Q: What does r²SCAN+rVV10 give for a suspended 6-cation-layer-thick TiO2 membrane cut parallel to the (101) plane of anatase (I41/amd) (p(2×1), clean surfaces, 1 Si on Ti sites per 39 Å², dopants in the top cation layer) (remark: this method missed its lab check)?
A: The segregation energy E_seg with respect to the middle of the film (negative values favor segregation) is 0.047 eV per Si.

Task: estimate the PBEsol on r²SCAN+rVV10 geometries result for a free-standing (101) film of 6 cation layers cut from tetragonal (P42/nmc) ZrO2 (indexed on a 3.6 × 3.6 × 5.2 Å cell, with 2 H2O taken up on each face, doped with 1 Si for Zr per 45 Å² cell, dopants in the outermost cation layer) (remark: the same calculation in r2SCAN+rVV10 missed its lab check).
Answer: segregation energy E_seg with respect to the middle of the film (negative values favor segregation) -0.753 eV per Si